Computed values

[HSE06-D3(BJ)//r²SCAN+rVV10] otherwise hydrogen-covered silicon (110) surface, reaction GeCl4(g) → GeCl3* + Cl* (dissociative adsorption) at two bonded surface atoms (bare Si and bare Si), 1.25 nm² supercell (remark: not checked against measurements): E_ads before reaction (negative = bound) = -0.55 eV, reaction energy from separated reactants to product = -3.16 eV
[ωB97M-V//r²SCAN+rVV10] α-cristobalite SiO2(101) with 4.9 single silanols per nm², reaction O-Hf(NEt2)3* + H2S → O-Hf(NEt2)2(SH)* + HNEt2 (co-reactant's ligand exchange; following O-H* + Hf(NEt2)4 → O-Hf(NEt2)3* + HNEt2; the grafted Hf is bonded to one O and one OH of the surface), 1.63 nm² cell (remark: not checked against measurements): E_ads before reaction (negative = bound) = -0.44 eV, reaction energy after desorption of the gaseous product, relative to the separated reactants = -0.11 eV, ΔE_rxn from the separated reactants to the separated products, at the most favourable site found = -0.38 eV, pre-desorption reaction energy, from separated reactants to adsorbed products = -0.72 eV, desorption energy of the gaseous product = 0.61 eV